- HfTaB2 in Amm2, (111) surface: r2SCAN surface energy 3.1 J/m²
- chalcopyrite MgSnAs2 in I-42d: strained cells' levels (r2SCAN, without spin-orbit coupling) electrons' deformation potential 4.4 eV